First-principles data

- third transition state in the aqueous cleavage of the Si-Ge bond of SiH2(OH)-Ge(SiH3)3 (a cluster model of SiGe) by F⁻, 3 further explicit waters, etchant at 1 mol/L, associative path; at this point: H transfer: B3LYP-D4/C-PCM Si(central)–Ge(leaving) bond length 4.126 Å, absolute value of the imaginary frequency 1365 1/cm
- orthorhombic LaNiSi₂ in Cmcm, geometry optimized at the r²SCAN level, axis convention c < a < b: HSE06 + Boltzmann transport with a constant mean free path (remark: the same calculation in r2SCAN missed its lab check; so anisotropic that a polycrystal's value can lie far from the mean) ordinary RH (B ∥ a, B → 0, 295 K) 4.27 ×10⁻¹⁰ m³/C, ordinary RH at 295 K (H ∥ b, low-field limit, negative if electron-like) -0.259 ×10⁻¹⁰ m³/C, ordinary Hall resistivity per unit field ρH/B at 295 K for weak B along c (negative for electron-like conduction) 1.64 ×10⁻¹⁰ m³/C, low-field ordinary Hall constant at 295 K, averaged over field directions (positive if hole-like) 1.88 ×10⁻¹⁰ m³/C
- wurtzite AlN in P63mc, H on N's site, charge +2, no free-carrier scattering, 1e20 defects/cm³, averaged over directions: PBEsol (partly with r2SCAN force constants) + T-matrix and Boltzmann transport (remark: the same calculation in r2SCAN missed its lab check on dopants that give free carriers; the defect's scattering is probably a little low) thermal conductivity (lattice part, 200 K) 225 W/(m·K), thermal conductivity (lattice part, 400 K) 113 W/(m·K), thermal conductivity (lattice part, 600 K) 79.1 W/(m·K)
- Cl-covered Ge(111), reaction SiH2Cl2(g) + Cl* → H* + SiHCl3(g) (exchange with a surface group; the two bonds swap partners) at a surface Ge atom, A = 1.25 nm² per surface cell: r2SCAN+rVV10 (remark: not checked against measurements) activation energy with respect to the adsorbed reactant 1.88 eV, saddle-point energy relative to the separated reactants 1.64 eV, reverse reaction barrier relative to the adsorbed product state 2.25 eV, overall energy barrier including desorption (largest rise from any state to a later one) 1.88 eV
- orthorhombic Hf₃Ni₄Ge₄ in Immm, r2SCAN-optimized geometry with lattice parameters a < b < c: LAK Fermi velocity averaged over the Fermi surface 3.77 ×10⁵ m/s
- cubic Al₂Ca in Fd3̄m, Ca vacancy: PBEsol + defect scattering theory (remark: not checked against measurements) Δρ0/c in the dilute limit 5.05 μΩ cm per at.%
- reaction Mo(Cp)* → Mo(cyclo[CCHCHCHCH])* + H* on Si-terminated hexagonal MoSi2(10-11): r2SCAN+rVV10//rev-vdW-DF2 (remark: the same calculation in rev-vdW-DF2 missed its lab check) reaction barrier measured from the adsorbed reactant 1.62 eV
- sp²-bonded amorphous BN, one Ar atom, at the bottleneck of one cell, in a ring of 6 B and 6 N atoms, centered 1.79 Å from the nearest atom of the unperturbed glass, shortest contact Ar–B 2.42 Å: PBE0-D3(BJ) on r2SCAN+rVV10 geometries (remark: not checked against measurements; the glass is a bond-switching model) permeation energy barrier ΔE_perm (top of the easiest pathway through the glass, with the free gas as zero) 4.40 eV, bottleneck energy of the easiest diffusion path through the glass, relative to the most stable site 4.68 eV
- antipolar orthorhombic (Pbca) HfO2 with Y on 18.8% of the cation sites and compensating vacancies on 4.69% of the O sites, stress-free, one quasi-random Hf26Y6O61 cell: r2SCAN+rVV10 (remark: not checked against measurements; a more distorted form of the stress-free antipolar phase is lower) calculated band gap Eg (counting any defect levels) 4.48 eV
- H at an interstitial site in amorphous In-Ga oxide (In:Ga = 1:5 at. ratio), number of atoms: 180, sample index: 4, Fermi level: CBM, reference: ½H₂: HISS (remark: a learned potential made the glass; not checked against measurements; includes a lasting rearrangement of the glass) most-stable-site formation energy (charge -1, OH plus two adjacent trapped electrons) -0.52 eV
- gaseous MnCp(NH2), name: amido(cyclopentadienyl)manganese: binary-encounter-Bethe (BEB) theory on Hartree-Fock orbitals with an ωB97M-V threshold (remark: not checked against measurements; Hartree-Fock's electronic state may differ from DFT's) electron collisional ionisation rate coefficient in a Maxwellian plasma with kT_e = 2 eV 8.4e-16 m³/s, electron collisional ionisation rate coefficient in a Maxwellian plasma with kT_e = 3 eV 5e-15 m³/s, electron collisional ionisation rate coefficient in a Maxwellian plasma with kT_e = 5 eV 2.6e-14 m³/s, electron collisional ionisation rate coefficient in a Maxwellian plasma with kT_e = 10 eV 1.2e-13 m³/s
- hydrolysis of the Si-H bond of Si(GeH₃)(OH)₂-H (SiGe cluster model) in water, extra explicit H2O: 3, medium: pure water, mechanism: associative: ωB97M-V/SMD//B3LYP-D4 (remark: this method missed its lab check; in ωB97M-V/SMD it lies below a neighboring minimum, so is no barrier from that side) G(TS1) − ΣG(isolated reactants) at 25 °C (Si–O bond formation and 2 H transfers) 84.6 kJ mol⁻¹
- low-density amorphous InGaZnO₄ (5.53 g/cm³), In atom (neighbours O at 2.08, 2.09, 2.10, 2.11 and 2.23 Å; nearest metal Zn at 3.12 Å; 4.37 Å from the defect) at an O vacancy holding one H (charge 0; as H on metal; the missing O was bonded to 3 In and 1 Ga; nearest metals Ga at 1.9 Å, In at 2.6 Å, In at 2.6 Å, In at 3.2 Å and Ga at 3.2 Å): LAK on r2SCAN geometries (remark: not checked against measurements; a learned potential made the glass; the isotropic part lacks core polarization; this form is never the stable one in HSE06) ¹¹⁵In isotropic hyperfine coupling constant 21.9 MHz, principal value of A(¹¹⁵In) with the smallest magnitude 20.2 MHz, ¹¹⁵In hyperfine coupling tensor principal component (intermediate in magnitude) 20.4 MHz, strongest principal hyperfine coupling to the indium-115 nucleus 25.1 MHz
- NbSi2 in P6422, (10-11) surface, outer planes as cut: NbSi/Nb/NbSi/Si at depths of 0.0/0.6/1.2/1.7 Å: RPBE//rev-vdW-DF2 (remark: not checked against measurements) electron work function 3.72 eV; vs experiment: NbSi2 (P6222): work function = 4.19 eV (298 K)
- gas-phase reaction WO2Cl2 → WOCl2 + O: PBE0-D3(BJ) (remark: not checked against measurements; a ground state's spin is unsure) enthalpy of bond dissociation at 298 K 659.9 kJ mol⁻¹, reaction entropy change at 298 K, 1 bar 160 J/(mol K)
- bare Mo(110), bis(ethylcyclopentadienyl)ruthenium adsorbed on a full inhibitor layer of acetylacetone (enol) (bound by Hacac → C5H7O2* + ½ H2; 3.3 per nm²), 1.54 nm² cell, gas at 10 Pa: transition-state theory on r2SCAN+rVV10 (remark: not checked against measurements; with estimated vibrations) base-10 logarithm of the equilibrium fractional coverage of the intact adsorbate at 250 °C, without reactions -8.7
- hydroxylated m-ZrO₂(1̄11) at a bridging OH coverage of 4.5 nm⁻², O atom (in C5HF6O2; bonded to C, and to Zr of the surface; one of 2 alike) of reacted hexafluoroacetylacetone (enol) (split into C5HF6O2 (on Zr) and H (on O)), 0.75 nm⁻² coverage: r2SCAN ΔSCF on r2SCAN+rVV10 geometries (remark: not checked against measurements; other products may be lower) initial-state part of the O 1s shift (relative to O bonded to C in gaseous Hhfac) -0.51 eV
- Ru(0001) (clean surface), reaction triazole → C2H3N3* (with its ring open; triazole = 1,2,4-triazole), A = 1.01 nm² per cell: r2SCAN+rVV10 N-N distance at the transition state, for a bond that the reaction breaks 1.98 Å, minimum possible magnitude of the transition state's imaginary frequency 397 1/cm
- the gas-phase reaction AlH2(CH3O) → AlH3 + HCHO: ωB97M(2)//PBE0-D3(BJ) (remark: the same calculation in ωB97M-V missed its lab check on main-group barriers; the saddle lies below the separated products) one-step enthalpy of activation, 298 K 184.6 kJ mol⁻¹
- zinc-blende Ge₀.₅Si₀.₅, Ru replacing Ge, ordered cell, neutral defect: r2SCAN Ru off-site displacement Δr 0.00 Å
- gaseous MeOH, name: methanol: B2GP-PLYP-D3(BJ)//ωB97X-D3(BJ) VIE 11.04 eV, adiabatic ionization energy 10.72 eV
- amorphous In-Ga-Zn oxide (In:Ga:Zn = 4:2:3), 12 O atoms (those within 4 Å of the defect) at an O vacancy holding one H (charge +1; as H on metal; the missing O was bonded to 2 In and 1 Zn; nearest metals In at 2.0 Å, Zn at 2.1 Å, In at 2.1 Å, Ga at 3.5 Å and In at 3.5 Å): r2SCAN (remark: not checked against measurements; a learned potential made the glass; without the cell's charged background, about 0.2 eV higher per unit of positive charge) average O 1s XPS binding-energy shift (initial-state approximation, referenced to the same atoms without the defect) 0.19 eV
- reaction Ru(acac)* → Ru* + acac* on Ru/Si-terminated CsCl-type RuSi(110), acac: acetylacetonate: RPBE//rev-vdW-DF2 reaction barrier measured from the adsorbed reactant 1.55 eV
- wurtzite-type GaN with lutetium substituted on 16.7% of the cation sites, fully relaxed Ga₄₀Lu₈N₄₈ supercell, one special quasi-random structure: r2SCAN+rVV10 V/N_cation 24.14 Å³, c-to-a ratio 1.601, ū (cell-averaged internal parameter) 0.3812